Calculated properties

crystal; case; functional; remark; result
amorphous In-Zn oxide (In:Zn = 1:1); "Zn atom (bonded to 4 O; 2.60 Å from the defect) at interstitial H (charge -1; as a hydroxyl; nearest metals In at 2.6 Å, Zn at 2.6 Å, In at 2.6 Å, Zn at 2.7 Å and In at 2.9 Å)"; DFT-r2SCAN; "such values missed their lab check; a learned potential made the glass; it may ionize in a larger cell; metals trap two of the electrons, and in HSE06 such forms are almost never as stable as charge +1"; "QCC C_Q for Zn-67 14.4 MHz; asymmetry η_Q of the quadrupole coupling tensor 0.51"
gaseous AsMe2(SMe); name: (methanethiolato)dimethylarsine; r2SCAN-D4//ωB97X-D3(BJ); "not checked against measurements; the ion is at best metastable"; "adiabatic electron affinity E_ea -0.08 eV; vertical detachment energy (VDE) of the anion 1.02 eV"
surface dissociation step AlHCl* + * → AlCl* + H* on Al/Rh-terminated RhAl(110); -; harmonic transition-state theory on r2SCAN+rVV10//rev-vdW-DF2; "the same calculation in rev-vdW-DF2 missed its lab check on barriers; a bond is so stretched that an adsorbate may be little more than its pieces"; "log10 k_fwd (s⁻¹) at 200 °C 13.0; log10 k_fwd (s⁻¹) at 300 °C 13.0; log10 k_fwd (s⁻¹) at 400 °C 13.0"
gas-phase dissociation SiF2(OMe)⁻ → SiF(OMe)⁻ + F; -; ωB97M-V//ωB97X-D3(BJ); not checked against measurements; dissociation energy at 0 K 6.59 eV